Calculated properties

r2SCAN meta-GGA run on hexagonal Sc2AsS [#194] finished: reflectance at a wavelength of 450 nm = 28 %, reflectance at a wavelength of 550 nm = 28 %, reflectance at a wavelength of 633 nm = 27 %, reflectance at a wavelength of 650 nm = 27 %
r2SCAN meta-GGA run on tetragonal lanthanum cobalt nickel carbide (La2CoNiC) [#123] finished: reflectance at a wavelength of 450 nm = 47 %, reflectance at a wavelength of 550 nm = 54 %, reflectance at a wavelength of 633 nm = 57 %, reflectance at a wavelength of 650 nm = 57 %
r2SCAN meta-GGA run on tetragonal Au-Mn-Sn compound Au2MnSn [#123] finished: reflectance at a wavelength of 450 nm = 64 %, reflectance at a wavelength of 550 nm = 67 %, reflectance at a wavelength of 633 nm = 71 %, reflectance at a wavelength of 650 nm = 71 %
r²SCAN+rVV10 run on tetragonal Ag2MgAsSe4 [#82] finished: reflectance at a wavelength of 450 nm = 29 %, reflectance at a wavelength of 550 nm = 25 %, reflectance at a wavelength of 633 nm = 31 %, reflectance at a wavelength of 650 nm = 31 %
r2SCAN meta-GGA run on monoclinic Sc-Au-In compound ScAu4In [#12] finished: reflectance at a wavelength of 450 nm = 53 %, reflectance at a wavelength of 550 nm = 60 %, reflectance at a wavelength of 633 nm = 62 %, reflectance at a wavelength of 650 nm = 62 %
r2SCAN meta-GGA run on orthorhombic calcium palladium phosphide (CaPd2P) [#63] finished: reflectance at a wavelength of 450 nm = 38 %, reflectance at a wavelength of 550 nm = 43 %, reflectance at a wavelength of 633 nm = 47 %, reflectance at a wavelength of 650 nm = 48 %
r2SCAN meta-GGA run on cubic Au-In-Sn compound AuInSn [#216] finished: reflectance at a wavelength of 450 nm = 64 %, reflectance at a wavelength of 550 nm = 78 %, reflectance at a wavelength of 633 nm = 74 %, reflectance at a wavelength of 650 nm = 73 %
r2SCAN meta-GGA run on trigonal Mo-Al compound Mo2Al [#164] finished: reflectance at a wavelength of 450 nm = 60 %, reflectance at a wavelength of 550 nm = 55 %, reflectance at a wavelength of 633 nm = 51 %, reflectance at a wavelength of 650 nm = 51 %
r2SCAN meta-GGA run on tetragonal Sr-Ni-In compound SrNi4In6 [#121] finished: reflectance at a wavelength of 450 nm = 58 %, reflectance at a wavelength of 550 nm = 57 %, reflectance at a wavelength of 633 nm = 57 %, reflectance at a wavelength of 650 nm = 57 %
r2SCAN meta-GGA run on orthorhombic Sr-Pt-Ga-Al compound Sr2Pt2GaAl [#72] finished: reflectance at a wavelength of 450 nm = 53 %, reflectance at a wavelength of 550 nm = 55 %, reflectance at a wavelength of 633 nm = 60 %, reflectance at a wavelength of 650 nm = 60 %
r2SCAN meta-GGA run on monoclinic Co2GeP [#14] finished: reflectance at a wavelength of 450 nm = 43 %, reflectance at a wavelength of 550 nm = 49 %, reflectance at a wavelength of 633 nm = 54 %, reflectance at a wavelength of 650 nm = 55 %
r2SCAN meta-GGA run on orthorhombic calcium silver oxide (CaAgO2) [#65] finished: reflectance at a wavelength of 450 nm = 29 %, reflectance at a wavelength of 550 nm = 37 %, reflectance at a wavelength of 633 nm = 47 %, reflectance at a wavelength of 650 nm = 49 %